DFT results

monoclinic NOY2 (#15); r²SCAN; volume-normalised absorption cross-section of a small spherical particle in water over 400–700 nm: 58 μm²/μm³; volume-normalised absorption cross-section of a small spherical particle in water over 700–1350 nm: 3.2 μm²/μm³
RaAgO2 (P4/mmm); r²SCAN; volume-normalised absorption cross-section of a small spherical particle in water over 400–700 nm: 23 μm²/μm³; volume-normalised absorption cross-section of a small spherical particle in water over 700–1350 nm: 18 μm²/μm³
Sc6CuAu5 (Cmmm); r²SCAN; volume-normalised absorption cross-section of a small spherical particle in water over 400–700 nm: 26 μm²/μm³; volume-normalised absorption cross-section of a small spherical particle in water over 700–1350 nm: 9.0 μm²/μm³
V3NiRu4 (I4/mmm); r²SCAN; volume-normalised absorption cross-section of a small spherical particle in water over 400–700 nm: 6.9 μm²/μm³; volume-normalised absorption cross-section of a small spherical particle in water over 700–1350 nm: 2.2 μm²/μm³
hexagonal Al3CuSn2Y3 (#189); r²SCAN; volume-normalised absorption cross-section of a small spherical particle in water over 400–700 nm: 13 μm²/μm³; volume-normalised absorption cross-section of a small spherical particle in water over 700–1350 nm: 3.8 μm²/μm³
orthorhombic GaMo2Ti (#40); r²SCAN; volume-normalised absorption cross-section of a small spherical particle in water over 400–700 nm: 9.7 μm²/μm³; volume-normalised absorption cross-section of a small spherical particle in water over 700–1350 nm: 3.9 μm²/μm³
orthorhombic Pd4Zn (#43); r²SCAN; volume-normalised absorption cross-section of a small spherical particle in water over 400–700 nm: 16 μm²/μm³; volume-normalised absorption cross-section of a small spherical particle in water over 700–1350 nm: 4.3 μm²/μm³
LaZrPt (P4/nmm); r²SCAN; volume-normalised absorption cross-section of a small spherical particle in water over 400–700 nm: 18 μm²/μm³; volume-normalised absorption cross-section of a small spherical particle in water over 700–1350 nm: 5.7 μm²/μm³
tetragonal Au4In3MgSr2 (#115); r²SCAN; volume-normalised absorption cross-section of a small spherical particle in water over 400–700 nm: 27 μm²/μm³; volume-normalised absorption cross-section of a small spherical particle in water over 700–1350 nm: 4.6 μm²/μm³
orthorhombic Pt2SbSn (#51); r²SCAN; volume-normalised absorption cross-section of a small spherical particle in water over 400–700 nm: 20 μm²/μm³; volume-normalised absorption cross-section of a small spherical particle in water over 700–1350 nm: 4.7 μm²/μm³
hexagonal BaGe2YZn2 (#194); r²SCAN; volume-normalised absorption cross-section of a small spherical particle in water over 400–700 nm: 15 μm²/μm³; volume-normalised absorption cross-section of a small spherical particle in water over 700–1350 nm: 3.0 μm²/μm³
BaPd2BiAs (P21/m); r²SCAN; volume-normalised absorption cross-section of a small spherical particle in water over 400–700 nm: 27 μm²/μm³; volume-normalised absorption cross-section of a small spherical particle in water over 700–1350 nm: 6.8 μm²/μm³
Sr2IrAu3Sn4 (P-4m2); r²SCAN; volume-normalised absorption cross-section of a small spherical particle in water over 400–700 nm: 24 μm²/μm³; volume-normalised absorption cross-section of a small spherical particle in water over 700–1350 nm: 5.5 μm²/μm³
Ti4C2Se (Cmcm); r²SCAN; volume-normalised absorption cross-section of a small spherical particle in water over 400–700 nm: 16 μm²/μm³; volume-normalised absorption cross-section of a small spherical particle in water over 700–1350 nm: 5.9 μm²/μm³
orthorhombic HfPt2Sn (#63); r²SCAN; volume-normalised absorption cross-section of a small spherical particle in water over 400–700 nm: 13 μm²/μm³; volume-normalised absorption cross-section of a small spherical particle in water over 700–1350 nm: 5.3 μm²/μm³
ZrCo2B2 (I4/mmm); r²SCAN; volume-normalised absorption cross-section of a small spherical particle in water over 400–700 nm: 19 μm²/μm³; volume-normalised absorption cross-section of a small spherical particle in water over 700–1350 nm: 4.3 μm²/μm³